{"formula": "hydroxylated α-cristobalite SiO2(101) with 4.9 single silanols per nm²", "case": "reaction O-Co(iPr-amd)* + H2S → O-Co(SH)* + HiPr-amd (co-reactant's ligand exchange; following O-H* + Co(iPr-amd)2 → O-Co(iPr-amd)* + HiPr-amd; the grafted Co is bonded to one O and one OH of the surface; iPr-amd = N,N'-diisopropylacetamidinato), A = 1.63 nm² per surface cell", "xc": "r²SCAN+rVV10", "remark": "not checked against measurements; the reference surface isn't in its lowest form; the reference surface relaxed to a lower form", "adsorption energy before reaction (negative if bound) [eV]": -0.50, "reaction energy (from the separated reactants to the separated products) [eV]": 0.32, "reaction energy (from the separated reactants to the separated products, at the best site found) [eV]": 0.25, "reaction energy (from the separated reactants to the adsorbed products, before desorption) [eV]": -0.96, "desorption energy of the gaseous product [eV]": 1.28}
{"formula": "Ge(111) with a single hydrogen atom chemisorbed on each first-layer germanium atom", "case": "etch step (*Ge)GeBr3 + H2O(g) → *GeH + GeBr3(OH)(g) (H2O breaking the last Ge-Ge back bond), simulation cell of 1.25 nm²", "xc": "HSE06-D3(BJ)//r²SCAN+rVV10", "remark": "not checked against measurements", "adsorption energy before reaction (negative if bound) [eV]": -0.24, "reaction energy (from the separated reactants to the separated products) [eV]": 1.16, "reaction energy (from the separated reactants to the adsorbed products, before desorption) [eV]": 0.65, "desorption energy of the gaseous product [eV]": 0.51}